Calculated properties

In2Ga6As2Bi5Sb (space group Fmm2, No. 42)
functional: DFT (r2SCAN)
Bi–neighbour distance averaged over the 4 closest atoms: 2.768 Å

Pd4Sc5Si6 (space group C2/m, No. 12), W at the Sc position (12-fold site), 1 out of 10
functional: hybrid DFT (HSE06)
substitution energy E_sub: 3.28 eV